Crystal & Space group & Case & Theory & Remark & Direct multiphonon capture cross-section at 300 K (electron capture at charge +3) [cm²] \\
\hline
wurtzite GaN & P63mc & interstitial Ti, net spin 1 μB at charge +3 and 2 μB at charge +2 & HISS + one-dimensional multiphonon theory with HSE06 coupling & one vibration describes it poorly; depends on where the coupling is taken; such values missed their lab check badly, and real capture can be far faster & 2.4e-16 \\